## AgSnO5P (No. 15), at 300 K
r2SCAN results
cutoff frequency for 50% of the phonon heat transport in 100 nm grains: 92 cm⁻¹
cutoff frequency for 90% of the phonon heat transport in 100 nm grains: 279 cm⁻¹

## SnCs2S3 (No. 12)
r2SCAN+rVV10 results
remark: without LO-TO splitting
ω_max(Γ): 389 cm⁻¹

## Pd21Ge8 (No. 88)
r2SCAN results
vibrational free energy at 50 K: 25 meV per atom
vibrational free energy at 100 K: 20 meV per atom
vibrational free energy at 200 K: -3 meV per atom
vibrational free energy at 298 K: -37 meV per atom
vibrational free energy at 600 K: -186 meV per atom
vibrational free energy at 1000 K: -443 meV per atom

## MoNa3O4F (No. 62)
r2SCAN results
high-frequency dielectric constant ε∞: 2.42
vibrational part of the static dielectric constant: 3.27
refractive index: 1.56
Δn: 0.011
optical reflectivity at photon energies below Eg: 0.047
αe: 10.2 Å³ per formula unit

## SnLi2S3 (No. 15)
r2SCAN results
electron Fröhlich coupling constant: 2.18
e⁻ polaron binding energy: 95 meV
electron polaron effective mass: 1.6 m_0
effective LO phonon energy ħω_LO: 43 meV

## tantalum dioxide fluoride (TaO2F) (No. 74), electrons in the conduction band
r2SCAN+SOC results
Seebeck coefficient at 600 K and a carrier concentration of 1e+18 cm⁻³: -614 μV K⁻¹
Seebeck coefficient at 600 K and a carrier concentration of 1e+19 cm⁻³: -419 μV K⁻¹
Seebeck coefficient at 600 K and a carrier concentration of 1e+20 cm⁻³: -242 μV K⁻¹
Seebeck coefficient at 600 K and a carrier concentration of 1e+21 cm⁻³: -112 μV K⁻¹

## TiSrBaO4 (No. 107), holes
r2SCAN+SOC results
Seebeck coefficient at 900 K and a carrier concentration of 1e+18 cm⁻³: 853 μV K⁻¹
Seebeck coefficient at 900 K and a carrier concentration of 1e+19 cm⁻³: 655 μV K⁻¹
Seebeck coefficient at 900 K and a carrier concentration of 1e+20 cm⁻³: 457 μV K⁻¹
Seebeck coefficient at 900 K and a carrier concentration of 1e+21 cm⁻³: 261 μV K⁻¹

## InSbSe2 (R-3m)
HSE06+SOC results
Seebeck coefficient Sa of the undoped material at room temperature: -21 μV K⁻¹
Seebeck coefficient Sa of the undoped material at 600 K: 3 μV K⁻¹
Seebeck coefficient Sa of the undoped material at 900 K: 14 μV K⁻¹
Sc (undoped, 300 K): 46 μV K⁻¹
Sc (undoped, 600 K): 65 μV K⁻¹
Sc (undoped, 900 K): 61 μV K⁻¹